Formula & Space group & System & Theory & Remark & Result \\
\hline
(100)-oriented InMgCa surface & P4/nmm, tetragonal & 17.8 Å thick layer & DFT-LDA & - & work function Φ 3.4 eV \\
MgCa$_3$B$_{16}$ & Pm, monoclinic & - & vdW-DF2 & - & volume 10 Å³ per atom \\
Ag6ZnGa & P4/mmm & neutral Zn interstitial, 32-atom cell, from the pure elements & PET-MAD-S 1.6 (machine-learned potential) & - & E$_{form}$ 1.4 eV \\
ordered CdS$_{0.875}$Se$_{0.125}$ & Pmm2, orthorhombic & - & vdW-DF-cx & - & theoretical largest energy gap near the Fermi level 0.856 eV; theoretical highest occupied to lowest unoccupied eigenvalue gap 0.856 eV \\
(101)-oriented Au$_4$Pd$_2$Ca surface & I4/mmm, tetragonal & 12.7 Å thick layer & r2SCAN meta-GGA & - & work function Φ 4.9 eV \\
SnAl$_3$Nb$_{12}$ & Pmmm, orthorhombic & - & r2SCAN meta-GGA & - & a-axis lattice constant 5.213 Å; b lattice parameter 5.233 Å; lattice parameter c 10.40 Å \\
La6SbAs2Br6 & P-31m & - & r2SCAN+D3(BJ) & - & ρ$_{calc}$ 5.288 g/cm^3; average nearest-neighbor distance ⟨d$_{NN}$⟩ 3.045 Å; a-axis lattice constant 7.570 Å; lattice parameter c 10.03 Å; mean bond length at the Sb site for 6-fold coordination 3.135 Å; mean bond length at the As site for 6-fold coordination 3.022 Å \\
PtPd8Zn2 & C2/m & (100) surface, 13.4 Å film & r2SCAN meta-GGA & - & average nearest-neighbor distance ⟨d$_{NN}$⟩ 2.686 Å; geometric slab thickness excluding atomic radii 12.67 Å; closest atom–atom distance 2.616 Å \\
Be$_2$FrBO$_3$F$_2$ & R32, rhombohedral & neutral vacant oxygen site, calculated in a cell of 36 atoms & r2SCANh & - & theoretical largest energy gap near the Fermi level 4.683 eV; theoretical highest occupied to lowest unoccupied eigenvalue gap 4.683 eV \\
HfLaSbO$_6$ & P312, trigonal & - & DFT (PBEsol) & - & elastic constant C$_{33}$ 149.8 GPa; elastic constant C$_{44}$ 57.86 GPa; Poisson's ratio ν$_H$ in the Hill approximation 0.323; longitudinal sound speed in the polycrystalline material 5.525 km s⁻¹; transverse sound velocity v$_t$ of the polycrystalline aggregate 2.826 km s⁻¹; Θ$_D$ (elastic) 388.8 K \\
A15 RhCr$_3$ & Pm$\bar{3}$n, cubic & substitutional cobalt impurity at the rhodium site, 1-in-8 replacement & DFT (PBEsol) & - & density of states within about 0.4 eV of the Fermi energy 1.385 states/eV per atom; spin polarization ratio near the Fermi energy -0.74 %; cell spin magnetic moment 3.14 μB; largest local magnetic moment (spin contribution) 0.874 μB \\
CuFrCl$_3$ & C2/c, monoclinic & substitutional bromine impurity at the chlorine site (5-fold site), 1-in-18 replacement & r2SCAN meta-GGA & - & cell spin magnetic moment 6 μB; largest local magnetic moment (spin contribution) 0.583 μB \\
(11$\bar{2}$0)-oriented InZnRhSr surface & R3m, rhombohedral & 8.8 Å thick layer & HSE06 hybrid DFT & - & density of states within about 0.2 eV of the Fermi energy 0.549 states/eV per atom \\
Ga$_9$Ag$_3$Sr & P$\bar{1}$, triclinic & - & DFT (PBEsol) & - & density of states within about 0.4 eV of the Fermi energy 0.345 states/eV per atom \\
HfTa5W6 & C2/m & neutral Ta vacancy (site 1 of 3), 24-atom cell, from the pure elements & DFT (PBEsol) & - & E$_{form}$ 5.1 eV \\
Y2AgGe2 & P4/mbm & Al substituting for Ge, 1 in 12 & DFT (PBEsol) & - & density of states within about 0.4 eV of the Fermi energy 0.492 states/eV per atom \\
Cd6SSe4Te & C2 & - & HSE06 hybrid DFT & - & theoretical electronic band gap 1.5 eV \\
Ca2PdAu & - & (010) film, about 9 Å thick (on the ordered crystal's own axes), with Pt for the outermost Au & DFT-LDA & - & work function Φ 2.9 eV \\
Cd$_3$BeSe$_4$ & P$\bar{4}$3m, cubic & - & r2SCAN meta-GGA & - & volume 25 Å³ per atom \\
Mg5Hf3 & P4/mmm & - & HSE06 hybrid DFT & doubtful: it includes the strain energy of another functional's geometry & ΔE$_f$ 0.0 eV per atom \\
TiSiC2 & Pmc21 & (110) surface, 11.4 Å film & HSE06 hybrid DFT & - & theoretical electronic band gap 1.6 eV \\
(100)-oriented ordered PdSe$_{0.5}$S$_{1.5}$ surface & P2$_1$, monoclinic & 17.3 Å thick layer & rev-vdW-DF2 & - & density of states within about 0.2 eV of the Fermi energy 0.294 states/eV per atom \\
TaNbAgS4 & - & neutral Ag-on-Nb antisite in a sheet, 28-atom cell & TM & - & density of states within about 0.4 eV of the Fermi energy 0.434 states/eV per atom \\
Ti$_4$N & Pm$\bar{3}$m, cubic & neutral titanium self-interstitial, calculated in a cell of 35 atoms & r2SCAN meta-GGA & - & density of states within about 0.4 eV of the Fermi energy 0.894 states/eV per atom \\